Calculated properties

1. Fm-3m CaO(100) on Fm-3m BaF2(110), fit 2: r2SCAN+rVV10 with HSE06 band edges valence band offset E_v(CaO) − E_v(BaF₂) 3.68 eV, conduction band offset E_c(CaO) − E_c(BaF₂) 0.162 eV
2. orthorhombic SrNbO₃ (100)/cubic RhSi (110): r2SCAN+rVV10 work of separation (WoS) 2.10 J m⁻², shortest distance across the interface 1.73 angstrom, Φ(SrNbO₃) − Φ(RhSi) -2.79 eV
3. hexagonal Zr (10-11)/trigonal BaSb₂O₆ (10-11): r2SCAN+rVV10 with HSE06 band edges (remark: this method failed a lab check: a barrier's change between two metals on one substrate) φ_Bn 0.345 eV, φ_Bp 4.52 eV
4. Fm-3m LiI(111) on R-3 Y6WO12(10-11), fit 2: r2SCAN+rVV10 work of separation (WoS) 1.30 J m⁻², shortest distance across the interface 1.77 angstrom, interfacial dipole energy 1.09 eV